When KAu2PSe4 in I222 (at 6 GPa) is calculated with HSE06 hybrid DFT, the maximum distance from P to its first-shell neighbors is 2.203 Å and the change in cell volume is -20.62 %. We ran HSE06 hybrid DFT on In3Al2P3As2 in Imm2 and found that its maximum distance from P to its first-shell neighbors is 2.552 Å. We ran r2SCAN meta-GGA on Al2B4N3P3 in C222 (+1.5% uniaxial strain along [100]) and found that its maximum distance from P to its first-shell neighbors is 2.268 Å and its average transverse strain is -0.429 %. We ran HSE06 hybrid DFT on In3AlPAs3 in Pmm2 (at 1 GPa) and found that its maximum distance from P to its first-shell neighbors is 2.560 Å and its change in cell volume is -1.473 %.